First-principles data

1. excess Al atom in non-crystalline MgAl2O4, defect charge 0, energetically preferred site of each cell, arithmetic mean over cells: r²SCAN+rVV10 on r²SCAN geometries (remark: not checked against measurements; a learned potential made the glass; an electronic state is unsure) E_sol (ref. bulk Al) 2.59 eV, dissolution energy with respect to a free Al atom -1.14 eV
2. TiN (Fm-3m, cubic), Ru on the N site (RuN), chemical-potential range limited by precipitation of the pure elements or by vacancies forming spontaneously, without other compounds as competing phases: PBEsol on r²SCAN geometries (remark: not checked against measurements) heat of solution of bulk ruthenium at the Ti-rich limit 5.61 eV, heat of solution of bulk ruthenium at the N-rich limit 8.15 eV
3. densified amorphous SiO2, one Xe atom, at one cell's lowest site, centred 2.41 Å from the nearest atom of the undisturbed glass, closest contact Xe to O 2.92 Å: PBE0-D3(BJ) on r²SCAN+rVV10 geometries (remark: not checked against measurements; the glass is a bond-switching model) incorporation energy relative to the isolated gas species (negative if bound) 1.11 eV
4. a-SiCN:H with 39 at.% H (modeled as Si36N22C28H54), one Xe atom, guest in the most stable position of one cell, its centre 2.79 Å from the nearest atom of the empty glass, nearest guest–host pair Xe–H at 2.84 Å: PBE0-D3(BJ) on r²SCAN+rVV10 geometries (remark: not checked against measurements; the glass is a bond-switching model) incorporation energy relative to the isolated gas species (negative if bound) -0.43 eV
5. fluorinated silicate glass (SiOF) containing 7 at.% F (Si36F8O68 cell), one H2O molecule, guest in the most stable position of one cell, its centre 2.85 Å from the nearest atom of the empty glass, nearest guest–host pair H–F at 1.93 Å: r²SCAN+rVV10 (remark: not checked against measurements; the glass is a bond-switching model) incorporation energy relative to the isolated gas species (negative if bound) -0.51 eV, change in zero-point energy on dissolution 0.08 eV
6. single K interstitial in borosilicate glass containing four B per 15 Si atoms, in charge state +1, E_F = (E_VBM + E_CBM)/2, averaged over the most favourable site per cell: DD-PBE0 on r²SCAN geometries (remark: not checked against measurements; the glass is a bond-switching model) dissolution energy with respect to a free K atom -3.79 eV
7. Si-rich a-SiN:H (13% H) containing one added Ru atom, in charge state +1, E_F = (E_VBM + E_CBM)/2, averaged over the most favourable site per cell: r²SCAN+rVV10 on r²SCAN geometries (remark: not checked against measurements; the glass is a bond-switching model) E_sol (ref. bulk Ru) 1.51 eV, dissolution energy with respect to a free Ru atom -5.17 eV
8. HfN (Fm-3m, cubic), Zn on the Hf site (ZnHf), chemical-potential range limited by precipitation of the pure elements or by vacancies forming spontaneously, without other compounds as competing phases: optB86b-vdW on r²SCAN geometries (remark: not checked against measurements) heat of solution of bulk zinc at the Hf-rich limit 3.13 eV, heat of solution of bulk zinc at the N-rich limit 1.47 eV
9. porous carbon-doped oxide (SiCOH) with a methyl-to-silicon ratio of 2:3 (Si27C18O45H54 supercell), one Ar atom, guest in the most stable position of one cell, its centre 2.88 Å from the nearest atom of the empty glass, nearest guest–host pair Ar–H at 3.01 Å: rev-vdW-DF2 on r²SCAN+rVV10 geometries (remark: not checked against measurements; the glass is a bond-switching model) incorporation energy relative to the isolated gas species (negative if bound) -0.20 eV
10. TiSi2 (Cmcm), O trapped at a vacancy of Ti, O next to 3 Si, including the vacancy's formation, O taken from H2O with release of H2, removed Ti referred to the pure element: RPBE on rescaled r²SCAN geometries (remark: not checked against measurements) solution energy without ZPE correction 3.72 eV, impurity solution energy after r2SCAN zero-point correction 3.51 eV
11. single added Al atom in borophosphosilicate glass of composition B:P:Si = 3:2:14, in charge state +2, E_F = (E_VBM + E_CBM)/2, averaged over the most favourable site per cell: DFT-r2SCAN (remark: not checked against measurements; the glass is a bond-switching model; an electronic state is unsure; charge or spin leaves the guest in some cells) E_sol (ref. bulk Al) 0.91 eV, dissolution energy with respect to a free Al atom -2.68 eV
12. Ti5Si3 (P6_3/mcm, hexagonal), interstitial Sn atom (Sn_i): RPBE on r²SCAN geometries (remark: not checked against measurements; it pushes an atom of Si off its site) dissolution energy of Sn, referenced to bulk Sn 1.06 eV